First-principles data

formula	symmetry	functional	result
NiRh₅Pt₄ intermetallic	P4/mmm	DFT-r2SCAN	N_3d(EF) of Ni in states/(eV·Ni atom) 0.91; N_4d(EF) of Rh in states/(eV·Rh atom) 1.49; N_5d(EF) of Pt in states/(eV·Pt atom) 1.13
La₃Ru₂Ge₇ (lanthanum ruthenium germanide)	Cmmm	DFT-r2SCAN	N_5d(EF) of La in states/(eV·La atom) 0.37; N_4f(EF) of La in states/(eV·La atom) 0.090; N_4d(EF) of Ru in states/(eV·Ru atom) 0.62; N_4s(EF) of Ge in states/(eV·Ge atom) 0.041; N_4p(EF) of Ge in states/(eV·Ge atom) 0.27
Ca₃MnN₄ (calcium manganese nitride)	Pnma	DFT-r2SCAN	N_3d(EF) of Ca in states/(eV·Ca atom) 0.077; N_3d(EF) of Mn in states/(eV·Mn atom) 0.91; N_2p(EF) of N in states/(eV·N atom) 0.23
Ca₃Zn₂In intermetallic	P4/mmm	DFT-r2SCAN	N_3d(EF) of Ca in states/(eV·Ca atom) 0.50; N_3d(EF) of Zn in states/(eV·Zn atom) 0.005; N_5s(EF) of In in states/(eV·In atom) 0.046; N_5p(EF) of In in states/(eV·In atom) 0.47
VMo₂Cr₃ intermetallic	Cmmm	DFT-r2SCAN	N_3d(EF) of V in states/(eV·V atom) 0.40; N_4d(EF) of Mo in states/(eV·Mo atom) 0.26; N_3d(EF) of Cr in states/(eV·Cr atom) 0.32
Sc₂NbCu intermetallic	P4/mmm	DFT-r2SCAN	N_3d(EF) of Sc in states/(eV·Sc atom) 0.71; N_4d(EF) of Nb in states/(eV·Nb atom) 0.94; N_3d(EF) of Cu in states/(eV·Cu atom) 0.076
Mo₃Rh₂Pt₂ intermetallic	P1̄	DFT-r2SCAN	N_4d(EF) of Mo in states/(eV·Mo atom) 0.88; N_4d(EF) of Rh in states/(eV·Rh atom) 0.80; N_5d(EF) of Pt in states/(eV·Pt atom) 0.31
SrMgSn₆ intermetallic	Amm2	DFT-r2SCAN	N_4d(EF) of Sr in states/(eV·Sr atom) 0.32; N_5s(EF) of Sn in states/(eV·Sn atom) 0.063; N_5p(EF) of Sn in states/(eV·Sn atom) 0.41
BiZnF₆ (bismuth zinc fluoride)	R3̄	DFT-r2SCAN	N_6s(EF) of Bi in states/(eV·Bi atom) 0.68; N_6p(EF) of Bi in states/(eV·Bi atom) 0.008; N_3d(EF) of Zn in states/(eV·Zn atom) 0.10; N_2p(EF) of F in states/(eV·F atom) 0.22
SrAsP₂	C2/m	DFT-r2SCAN	N_4d(EF) of Sr in states/(eV·Sr atom) 0.005; N_4s(EF) of As in states/(eV·As atom) 0.002; N_4p(EF) of As in states/(eV·As atom) 0.009; N_3p(EF) of P in states/(eV·P atom) 0.039
Y₆Ag₂Zn intermetallic	Immm	DFT-r2SCAN	N_4d(EF) of Y in states/(eV·Y atom) 1.09; N_4d(EF) of Ag in states/(eV·Ag atom) 0.060; N_3d(EF) of Zn in states/(eV·Zn atom) 0.016
Ru₂NbSi (ruthenium niobium silicide)	P4/mmm	DFT-r2SCAN	N_4d(EF) of Ru in states/(eV·Ru atom) 0.53; N_4d(EF) of Nb in states/(eV·Nb atom) 1.23; N_3p(EF) of Si in states/(eV·Si atom) 0.095